| Compound | Space group | Case | Theory | Result |
|---|---|---|---|---|
| Na<sub>6</sub>WO<sub>4</sub>(O<sub>2</sub>)<sub>2</sub> | P31m | - | r2SCAN | enthalpy of formation -1.6 eV/atom |
| Zr<sub>4</sub>O<sub>4</sub>Se<sub>3</sub>S | R3 | - | HSE06 | calculated band gap 3.1 eV |
| Ca<sub>2</sub>Mg<sub>2</sub>PtAs<sub>3</sub> | P6<sub>3</sub>/mmc | - | r2SCAN | V/N 22 A^3/atom |
| layered hexagonal MgMoN<sub>2</sub> | - | - | r2SCAN | enthalpy of formation -1.1 eV/atom |
| Ni<sub>11</sub>Fe<sub>2</sub>O<sub>14</sub> | P-1 | - | r²SCAN+U | calculated band gap 2.1 eV |
| CsCa<sub>8</sub>Ga<sub>9</sub>Ta<sub>2</sub>Si<sub>6</sub>TeO<sub>42</sub> | C2 | - | PBEsol | G-modulus 39 GPa; modulus of elasticity 104 GPa |
| Sc<sub>5</sub>In<sub>7</sub>Sn<sub>8</sub>(131) surface | P4/m | - | r2SCAN | workfunction 4.0 eV |
| Ti5Re3OsPd | Pm | (112) surface | r2SCAN | surface energy γ 2.9 J m-2 |
| Li<sub>2</sub>BeZnGa<sub>2</sub>As<sub>4</sub> | P-4m2 | - | r²SCAN+rVV10 | G-modulus 52 GPa; modulus of elasticity 124 GPa |
| BaLaAlHfO6 | F-43m | - | HSEsol | calculated min. direct gap 5.10 eV; D<sub>calc</sub> 7.80 g cm⁻³; energy above the lowest-energy combination of other phases 105 meV/atom |
| CaMn2O4 | P-6 | - | r²SCAN+U | net magnetic moment μ 0.0 μ_B/atom |
| Co<sub>7</sub>AuAs<sub>16</sub>O<sub>48</sub> | C2/m | - | r²SCAN+U | G-modulus 76 GPa; modulus of elasticity 197 GPa |
| CaHgO2 | R-3m | (01-12) surface | r2SCAN | ionization potential (IP) 5.4 eV |
| Al3O4 | C2 | - | r2SCAN | D<sub>calc</sub> 3.81 g cm⁻³; cohesion energy 6.20 eV/atom |
| Lu6Bi9MgTe24 | R3m | - | r²SCAN+rVV10 | net magnetic moment μ 0.0 μ_B/atom |
| AcInN<sub>2</sub> | Pnma | - | r2SCAN | D<sub>calc</sub> 9.23 g cm⁻³; cohesion energy 4.61 eV/atom |